[DFT-r2SCAN] orthorhombic Pd₂As in Cmc2₁: rigidity modulus = 32 GPa, modulus of elasticity in tension = 88 GPa
[DFT-r2SCAN] tetragonal Nb₅As₄ in I4/m: rigidity modulus = 67 GPa, modulus of elasticity in tension = 169 GPa